SiO2 (amorphous, surface OH: 4.1 nm⁻²), band of the twist of CH2 bonded to C and N (mixed with the wag of CH2 bonded to C and N; the higher in wavenumber of 2 such; one mode per cell) at the reacting site before the step (O)2Hf(NEtMe)2* + H2O → (O)2Hf(NEtMe)(OH)* + HNEtMe (earlier: Hf(NEtMe)4 binds at O-H and loses NEtMe as HNEtMe, then the grafted group loses NEtMe as HNEtMe to another O-H), 1.5 nm² surface cell by r2SCAN+rVV10 (remark: such values missed their lab check in r2SCAN+rVV10; one small patch, and a learned potential made the glass) -> harmonic wavenumber 1347 cm-1